Computed values

Within WC, delafossite CuAlO2 (space group R-3m) (+1.6% biaxial strain in the (0001) plane, other dimensions held) is found to have an electron effective mass m* of 0.63 mₑ.
Li₄RbCsBr₆ (space group C2/m) was studied in rVV10, where its electron effective mass m* equals 0.35 mₑ.
Within PBEsol, Ga₃BP₄ (space group R3m) is found to have an electron effective mass m* of 0.25 mₑ.
Within r2SCAN, ZnMgSiO₄ (space group C2/m) (uniaxial strain ∥ [010]: -3%) is found to have an electron effective mass m* of 0.38 mₑ.
Within r²SCAN+rVV10, ordered AlTa₀.₅Nb₀.₅O₄ (space group Cm) is found to have an electron effective mass m* of 1.53 mₑ.
ordered Mg₁.₅Zn₀.₅SiO₄ (space group Pmc2₁) was studied in PBEsol, where its electron effective mass m* equals 0.39 mₑ.
monoclinic AgSbS₂ (space group C2/c) was studied in r2SCAN, where its electron effective mass m* equals 0.60 mₑ.
Within rVV10, MoSeS (space group C2/m) (biaxially strained by +2% in the (100) plane) is found to have an electron effective mass m* of 0.66 mₑ.
Within PBEsol, Na₂TeCl₃Br₃ (space group R3m) is found to have an electron effective mass m* of 0.44 mₑ.
ordered KTa₀.₅Nb₀.₅O₃ (space group P4mm) (ε_biax = +1.6% in the (001) plane, all other strains zero) was studied in PBE (remark: doubtful), where its electron effective mass m* equals 0.43 mₑ.
AlSb (ε_biax = +3% in the (001) plane, all other strains zero) was studied in PBE, where its electron effective mass m* equals 0.05 mₑ. Experiment gives unstrained AlSb (zincblende, F-43m) an electron mass of 0.29 m_e (conductivity).
Within PBEsol, GaInO₃ (space group R-3) is found to have an electron effective mass m* of 0.18 mₑ.
InGaAl2N4 (space group Cm) (+2% biaxial strain in the (001) plane) was studied in PBEsol, where its electron effective mass m* equals 0.18 mₑ.
Within PBEsol, 8H-SiC (space group P6₃mc) is found to have an electron effective mass m* of 0.38 mₑ. Experiment gives SiC (alpha, wurtzite, P63mc) an electron mass of 0.6 m_e (300 K).
Zr3TiO8 (space group I-42m) (+1.5% biaxial strain in the (001) plane) was studied in PBEsol (remark: doubtful), where its electron effective mass m* equals 1.43 mₑ.
Within PBEsol, Zr₂BiLiO₆ (space group P4/mmm) is found to have an electron effective mass m* of 0.44 mₑ.
AlFeBi₂O₆ (space group Pmm2) (biaxially strained by +1% in the (001) plane) was studied in r²SCAN+rVV10 (remark: not the ground state; doubtful), where its electron effective mass m* equals 2.74 mₑ.
Within LDA, ordered Ge₀.₂₅Si₀.₇₅O₂ (space group Cmmm) is found to have an electron effective mass m* of 0.49 mₑ.
A sheet of ordered GeS₀.₂₅Se₀.₂₅Te₀.₅ was studied in PBE (remark: doubtful), where its electron effective mass m* equals 0.36 mₑ.
Within r2SCAN, Ti₃Si₃N₈ (space group P-6) is found to have an electron effective mass m* of 1.18 mₑ.
InBN2 (space group P3m1) was studied in rSCAN, where its electron effective mass m* equals 0.18 mₑ.
ZrSiC₂ (space group P6₃mc) (biaxially strained by -2% in the (10-10) plane) was studied in PBEsol (remark: doubtful: the k-points may have missed a band edge, or a crossing of bands), where its electron effective mass m* equals 0.22 mₑ.
ordered In₀.₅Sc₀.₅N (space group P3m1) was studied in PBE, where its electron effective mass m* equals 0.21 mₑ.
Within PBEsol, ordered Ga₁.₅Al₀.₅O₃ (space group Cm) (+2.25% [100]/[010] shear strain) is found to have an electron effective mass m* of 0.27 mₑ.